Simulation summary

GeSe2 (I-42d), in the GeS2 lattice; HSE06; computed minimum vertical band gap 1.875 eV [experimental value: unstrained GeSe2 (P21/c): band gap 2.5 eV (crystalline)]
Mg2Si (Fm-3m), +2% biaxial strain in the (111) plane, other dimensions held; r2SCAN0; computed minimum vertical band gap 3.236 eV; strain energy per atom 7.449 meV/atom; mean biaxial stress (tension positive) 2.854 GPa [experimental value: unstrained Mg2Si (fluorite, Fm-3m): smallest direct gap 2.1 eV (Γ15 to Γ1 transition, from optical spectra)]
cubic ZnTe; rev-vdW-DF2; computed minimum vertical band gap 1.046 eV [experimental value: band gap 2.3 eV (300 K)]
chalcopyrite-type ZnSiP2, -1% [110] uniaxial strain; HSE12s; computed minimum vertical band gap 2.038 eV; strain energy per atom 0.884 meV/atom; uniaxial stress (+ tensile, − compressive) -1.494 GPa [experimental value: unstrained ZnSiP2 (I-42d): smallest direct gap 2.96 eV (298 K)]